Calculated properties

HF attack on Si(OH)3-CH2SiH3 (a cluster representing SiC or SiCO) in water leading to Si–C cleavage, 4 further explicit waters, etchant at 1 mol/L, dissociative path by LC-ωPBE-D3(BJ)/SMD//B3LYP-D4 (remark: this method missed its lab check; the change with temperature is unreliable) => base-10 logarithm of the per-bond Eyring rate in s⁻¹ at 80 °C and an etchant concentration of 1 mol L⁻¹ -12.3
the aqueous cleavage of the Si-Si bond of Si(OH)F-Si on an edge of a ten-atom cage cut from silicon and capped with H, as on a (100) face (a cluster model of silicon) by water, 3 further explicit waters, in pure water, direct path with no adduct by ωB97M-V/C-PCM//B3LYP-D4 (remark: this method missed its lab check; the change with temperature is unreliable) => log10(k_Eyring/s⁻¹) per bond at 80 °C in pure water -1.4, log10(k_Eyring/s⁻¹) per bond at 160 °C in pure water -0.4
H3PO4-facilitated splitting of the Si–N linkage of Si(NHSiH3)(NH2)2-NH2 (a molecular model of silicon nitride) by water in aqueous media, 3 further explicit waters, etchant at 1 mol/L, associative path by ωB97M-V/C-PCM//B3LYP-D4 (remark: this method missed its lab check; the change with temperature is unreliable; ωB97M-V's Si-N barriers are far below those from measured etch rates) => base-10 logarithm of the per-bond Eyring rate in s⁻¹ at 80 °C and an etchant concentration of 1 mol L⁻¹ 8.0, base-10 logarithm of the per-bond Eyring rate in s⁻¹ at 160 °C and an etchant concentration of 1 mol L⁻¹ 7.0
oxidative attack by peroxyacetic acid on the Si–H bond of Si(OH)2F-H in aqueous medium, 3 further explicit waters, etchant at 1 mol/L, multistep oxidation by r2SCAN-D4/SMD//B3LYP-D4 (remark: this method missed its lab check; the change with temperature is unreliable) => base-10 logarithm of the per-bond Eyring rate in s⁻¹ at 80 °C and an etchant concentration of 1 mol L⁻¹ 5.5
reaction of Si(SiH3)2(OH)-SiH3 with H2O2/NH3 in water (Si-Si bond oxidation, silicon cluster model), 3 further explicit waters, etchant at 1 mol/L, its parts already together, multistep oxidation by ωB97M-V/C-PCM//B3LYP-D4 (remark: this method missed its lab check; the change with temperature is unreliable) => decadic logarithm of the Eyring–Polanyi rate per bond in s⁻¹ at 80 °C with the pre-formed etchant complex at 1 mol dm⁻³ 2.6
the aqueous cleavage of the Ge-O bond of Ge(OH)3-OH by HF, 3 further explicit waters, etchant at 1 mol/L, associative path by r2SCAN-D4/SMD//B3LYP-D4 (remark: this method missed its lab check; the change with temperature is unreliable) => base-10 logarithm of the per-bond Eyring rate in s⁻¹ at 80 °C and an etchant concentration of 1 mol L⁻¹ 7.1
the aqueous cleavage of the Si-N bond of Si(NHSiH3)2(NH2)-NHSiH3 (a cluster model of silicon nitride) by H3PO4, 3 further explicit waters, etchant at 1 mol/L, associative path by PBE0-D3(BJ)/SMD//B3LYP-D4 (remark: this method missed its lab check; the change with temperature is unreliable; ωB97M-V's Si-N barriers are far below those from measured etch rates) => base-10 logarithm of the per-bond Eyring rate in s⁻¹ at 80 °C and an etchant concentration of 1 mol L⁻¹ 6.9, base-10 logarithm of the per-bond Eyring rate in s⁻¹ at 160 °C and an etchant concentration of 1 mol L⁻¹ 7.1
the aqueous cleavage of the Ge-S bond of GeH2(OH)-SGeH3 (a cluster model of GeS2) by HBr, 3 further explicit waters, etchant at 1 mol/L, its parts already together, direct path with no adduct by ωB97M-V/C-PCM//B3LYP-D4 (remark: this method missed its lab check; the change with temperature is unreliable) => decadic logarithm of the Eyring–Polanyi rate per bond in s⁻¹ at 80 °C with the pre-formed etchant complex at 1 mol dm⁻³ 0.4
the aqueous cleavage of the Si-Si bond of Si(OH)3-SiH3 (a cluster model of silicon) by F⁻, 4 further explicit waters, etchant at 1 mol/L, associative path by r2SCAN-D4/SMD//B3LYP-D4 (remark: this method missed its lab check; the change with temperature is unreliable) => base-10 logarithm of the per-bond Eyring rate in s⁻¹ at 80 °C and an etchant concentration of 1 mol L⁻¹ 5.2
the aqueous cleavage of the Ga-Sb bond of Ga(OH)2(H2O)-SbH2 (a cluster model of GaSb) by water, 3 further explicit waters, in pure water, hydrolysis by PBE0-D3(BJ)/SMD//B3LYP-D4 (remark: this method missed its lab check; the change with temperature is unreliable; the metal has fewer neighbors than in many solids, so may react far more easily than its film; the metal may hold too few waters; ωB97M-V's barriers on metals are below measured ones) => log10(k_Eyring/s⁻¹) per bond at 80 °C in pure water -1.3, log10(k_Eyring/s⁻¹) per bond at 160 °C in pure water -0.2
the aqueous oxidation of the Si-H bond of Si(SiH3)(CH3)(OH)-H (a cluster model of silicon with carbon) by H2O2, 3 further explicit waters, etchant at 1 mol/L, multistep oxidation by ωB97M-V/C-PCM//B3LYP-D4 (remark: this method missed its lab check; the change with temperature is unreliable) => base-10 logarithm of the per-bond Eyring rate in s⁻¹ at 80 °C and an etchant concentration of 1 mol L⁻¹ -6.7
the aqueous cleavage of the Si-N bond of Si(OH)3-NH2 (a cluster model of silicon nitride) by H3PO4, 3 further explicit waters, etchant at 1 mol/L, associative path by LC-ωPBE-D3(BJ)/SMD//B3LYP-D4 (remark: this method missed its lab check; the change with temperature is unreliable; ωB97M-V's Si-N barriers are far below those from measured etch rates) => base-10 logarithm of the per-bond Eyring rate in s⁻¹ at 80 °C and an etchant concentration of 1 mol L⁻¹ 8.1, base-10 logarithm of the per-bond Eyring rate in s⁻¹ at 160 °C and an etchant concentration of 1 mol L⁻¹ 9.0
oxidative attack of H2O2 on the In–As bond of the In(OH)2(H2O)–AsH2 cluster model of InAs in water, 3 further explicit waters, etchant at 1 mol/L, multistep oxidation by ωB97M-V/C-PCM//B3LYP-D4 (remark: this method missed its lab check; the change with temperature is unreliable; B3LYP-D4 and ωB97M-V disagree, so the saddle may be misplaced; probably too high, as this functional overestimates saddles with a long O-O bond; the metal has fewer neighbors than in many solids, so may react far more easily than its film; the metal may hold too few waters; ωB97M-V's barriers on metals are below measured ones) => base-10 logarithm of the per-bond Eyring rate in s⁻¹ at 80 °C and an etchant concentration of 1 mol L⁻¹ -7.3
aqueous reaction of water with the InP model cluster In(OH)2(H2O)-PH2 that breaks the In–P bond, 2 further explicit waters, in pure water, hydrolysis by LC-ωPBE-D3(BJ)/SMD//B3LYP-D4 (remark: this method missed its lab check; the change with temperature is unreliable; the metal has fewer neighbors than in many solids, so may react far more easily than its film; the metal may hold too few waters; ωB97M-V's barriers on metals are below measured ones) => log10(k_Eyring/s⁻¹) per bond at 80 °C in pure water -0.3, log10(k_Eyring/s⁻¹) per bond at 160 °C in pure water 0.3
aqueous cleavage of the Si-C bond of Si(OH)3-C≡CH (a cluster model of a low-k film, as made or after a plasma) by acid hydrolysis with H3O⁺, 3 further explicit waters, etchant at 1 mol/L, associative path by ωB97M-V/C-PCM//B3LYP-D4 (remark: this method missed its lab check; the change with temperature is unreliable; probably too high, as the hydronium must stay beside the bond) => base-10 logarithm of the per-bond Eyring rate in s⁻¹ at 80 °C and an etchant concentration of 1 mol L⁻¹ -11.9, base-10 logarithm of the per-bond Eyring rate in s⁻¹ at 160 °C and an etchant concentration of 1 mol L⁻¹ -9.3
Ge–O bond cleavage in Ge(OH)3-OGe(OH)3 (a cluster model of GeO2) by HCl in aqueous solution, 3 further explicit waters, etchant at 1 mol/L, its parts already together, associative path by LC-ωPBE-D3(BJ)/SMD//B3LYP-D4 (remark: this method missed its lab check; the change with temperature is unreliable) => decadic logarithm of the Eyring–Polanyi rate per bond in s⁻¹ at 80 °C with the pre-formed etchant complex at 1 mol dm⁻³ 7.0